First-principles data

DFT-PBEsol predicts that CdWN2 (P63mc) has a near-Fermi-level density of states (DOS, window half-width ≈ 0.2 eV) of 0.157 states/eV per atom, a shear modulus (VRH average) of 92.20 GPa, a Young's modulus E in the Hill approximation of 239.9 GPa, an elastic tensor component C11 of 431.4 GPa, an elastic tensor component C12 of 138.5 GPa and an elastic tensor component C13 of 77.77 GPa.
HISS gives HfCu3S4 (P-43m) a near-Fermi-level density of states (DOS, window half-width ≈ 0.2 eV) of 0.867 states/eV per atom.
BLYP gives Ni3SnN (Pm-3m) ((111) plane strained biaxially by -3%) a near-Fermi-level density of states (DOS, window half-width ≈ 0.2 eV) of 0.800 states/eV per atom, a ΔE vs. the undeformed cell of 7.301 meV/atom and a mean biaxial stress (tension positive) of -3.260 GPa.
SG4 predicts that FeCu2Ga4 (I4/mmm) ((100) plane strained biaxially by -2%) has a near-Fermi-level density of states (DOS, window half-width ≈ 0.2 eV) of 0.484 states/eV per atom, a ΔE vs. the undeformed cell of 9.444 meV/atom and a mean biaxial stress (tension positive) of -5.564 GPa.
BLYP+SOC gives RhCo3Pt2 (P2/m) a near-Fermi-level density of states (DOS, window half-width ≈ 0.2 eV) of 1.341 states/eV per atom, a maximum site-projected spin moment of 1.715 μB and a maximum on-site orbital magnetic moment (absolute value) of 0.076 μB.
r2SCAN-L predicts that Rh2Ni (Immm) has a near-Fermi-level density of states (DOS, window half-width ≈ 0.2 eV) of 1.719 states/eV per atom and an average electron speed at the Fermi level of 2.634 10⁵ m/s.
DFT (r2SCAN) gives CoNiCu (I4mm) a near-Fermi-level density of states (DOS, window half-width ≈ 0.2 eV) of 0.699 states/eV per atom, an average electron speed at the Fermi level of 3.913 10⁵ m/s, a spin polarization ratio near the Fermi energy of -61.29 % and a maximum site-projected spin moment of 1.978 μB.
WC predicts that CuSc2O (R3m) ((0001) plane strained biaxially by -3%) has a near-Fermi-level density of states (DOS, window half-width ≈ 0.2 eV) of 0.846 states/eV per atom and an average electron speed at the Fermi level of 2.223 10⁵ m/s.
r2SCAN-L gives AlTlBi2 (I-42d) a near-Fermi-level density of states (DOS, window half-width ≈ 0.2 eV) of 0.109 states/eV per atom.
hybrid DFT (HSE06) gives La2Ag2SiAl (P3m1) a near-Fermi-level density of states (DOS, window half-width ≈ 0.2 eV) of 0.444 states/eV per atom.
HSEsol+SOC predicts that YCu3P (I4mm) (in the YRh3P lattice) has a near-Fermi-level density of states (DOS, window half-width ≈ 0.2 eV) of 0.288 states/eV per atom.
DFT-PBEsol gives antiperovskite La3InO (Pm-3m) (at 1 GPa) a near-Fermi-level density of states (DOS, window half-width ≈ 0.2 eV) of 0.615 states/eV per atom.
PBEsol+SOC predicts that CoPdAs (F-43m) (in the RuPdAs lattice) has a near-Fermi-level density of states (DOS, window half-width ≈ 0.2 eV) of 0.866 states/eV per atom, a maximum site-projected spin moment of 0.148 μB and a maximum on-site orbital magnetic moment (absolute value) of 0.007 μB.
vdW-DF-cx gives HfTaSi2C4 (P3m1) a near-Fermi-level density of states (DOS, window half-width ≈ 0.2 eV) of 0.378 states/eV per atom.
DFT (r2SCAN) gives Hf2NbN3 (Immm) a near-Fermi-level density of states (DOS, window half-width ≈ 0.2 eV) of 0.289 states/eV per atom.
hybrid DFT (HSE06) gives W2P (I4/mcm) a near-Fermi-level density of states (DOS, window half-width ≈ 0.2 eV) of 0.539 states/eV per atom.